Calculations on Sr4Ga3Al3O12Te (P-43n) with r²SCAN yield a static dielectric constant of 11.
Calculations on AlBr₂O₄(ClO₂) (P1, No. 1) with r²SCAN yield a static dielectric constant of 5.